Computed values

[r2SCAN+rVV10] glassy B51H28N21 (density 2.017 g/cm³) (remark: a learned potential made the glass; this method failed its lab check; its conductivities tend to be low): AF thermal conductivity at 100 K = 0.367 W/(m K), AF thermal conductivity at 150 K = 0.590 W/(m K), AF thermal conductivity at 200 K = 0.793 W/(m K), AF thermal conductivity at 250 K = 0.967 W/(m K), AF thermal conductivity at 400 K = 1.32 W/(m K), AF thermal conductivity at 500 K = 1.47 W/(m K)
[r2SCAN+rVV10] glassy Hf0.9Al0.05La0.05O0.78N0.78 (remark: a learned potential made the glass; this method failed its lab check; its conductivities tend to be low): AF thermal conductivity at 600 K = 0.949 W/(m K)
[r2SCAN+rVV10] glassy Ge42Si22Te36 (remark: a learned potential made the glass; this method failed its lab check; its conductivities tend to be low): AF thermal conductivity at 600 K = 0.184 W/(m K)
[r2SCAN+rVV10] amorphous C53B47 at 2.710 g/cm³ (remark: a learned potential made the glass; this method failed its lab check; its conductivities tend to be low): AF thermal conductivity at 100 K = 0.474 W/(m K), AF thermal conductivity at 150 K = 0.895 W/(m K), AF thermal conductivity at 200 K = 1.31 W/(m K), AF thermal conductivity at 250 K = 1.66 W/(m K), AF thermal conductivity at 400 K = 2.36 W/(m K), AF thermal conductivity at 500 K = 2.62 W/(m K)
[r2SCAN+rVV10] glassy Si48H29N23 (density 2.464 g/cm³) (remark: a learned potential made the glass; this method failed its lab check; its conductivities tend to be low): AF thermal conductivity at 100 K = 0.384 W/(m K), AF thermal conductivity at 150 K = 0.539 W/(m K), AF thermal conductivity at 200 K = 0.643 W/(m K), AF thermal conductivity at 250 K = 0.715 W/(m K), AF thermal conductivity at 400 K = 0.833 W/(m K), AF thermal conductivity at 500 K = 0.873 W/(m K)
[r2SCAN+rVV10] amorphous Sn69In22Ga9 oxide (remark: a learned potential made the glass; this method failed its lab check; its conductivities tend to be low): AF thermal conductivity at 100 K = 0.450 W/(m K), AF thermal conductivity at 150 K = 0.601 W/(m K), AF thermal conductivity at 200 K = 0.707 W/(m K), AF thermal conductivity at 250 K = 0.781 W/(m K), AF thermal conductivity at 400 K = 0.898 W/(m K), AF thermal conductivity at 500 K = 0.933 W/(m K)
[r2SCAN+rVV10] amorphous Si11As6Se83 (remark: a learned potential made the glass; this method failed its lab check; its conductivities tend to be low): AF thermal conductivity at 100 K = 0.117 W/(m K), AF thermal conductivity at 150 K = 0.123 W/(m K), AF thermal conductivity at 200 K = 0.126 W/(m K), AF thermal conductivity at 250 K = 0.128 W/(m K), AF thermal conductivity at 400 K = 0.130 W/(m K), AF thermal conductivity at 500 K = 0.130 W/(m K)
[r2SCAN+rVV10] glassy Sb27As22Sn15Te36 (remark: a learned potential made the glass; this method failed its lab check; its conductivities tend to be low): AF thermal conductivity at 100 K = 0.157 W/(m K), AF thermal conductivity at 150 K = 0.163 W/(m K), AF thermal conductivity at 200 K = 0.165 W/(m K), AF thermal conductivity at 250 K = 0.167 W/(m K), AF thermal conductivity at 400 K = 0.168 W/(m K), AF thermal conductivity at 500 K = 0.168 W/(m K)
[r2SCAN+rVV10] glassy Hf0.39Zr0.27La0.26Al0.08O0.877N0.635 (remark: a learned potential made the glass; this method failed its lab check; its conductivities tend to be low): AF thermal conductivity at 100 K = 0.379 W/(m K), AF thermal conductivity at 150 K = 0.515 W/(m K), AF thermal conductivity at 200 K = 0.616 W/(m K), AF thermal conductivity at 250 K = 0.689 W/(m K), AF thermal conductivity at 400 K = 0.805 W/(m K), AF thermal conductivity at 500 K = 0.841 W/(m K)
[r2SCAN+rVV10] glassy SiO1.607N0.262 (remark: a learned potential made the glass; the cells have voids; this method failed its lab check; its conductivities tend to be low): AF thermal conductivity at 600 K = 1.21 W/(m K)
[r2SCAN+rVV10] glassy 64.1ZrO2–10.5Bi2O3–17.7TiO2–7.7HfO2 (mol%) (remark: a learned potential made the glass; this method failed its lab check; its conductivities tend to be low): AF thermal conductivity at 600 K = 1.01 W/(m K)
[r2SCAN+rVV10] amorphous Al47Hf39Si14 oxide (remark: a learned potential made the glass; this method failed its lab check; its conductivities tend to be low): AF thermal conductivity at 100 K = 0.378 W/(m K), AF thermal conductivity at 150 K = 0.560 W/(m K), AF thermal conductivity at 200 K = 0.703 W/(m K), AF thermal conductivity at 250 K = 0.811 W/(m K), AF thermal conductivity at 400 K = 0.996 W/(m K), AF thermal conductivity at 500 K = 1.06 W/(m K)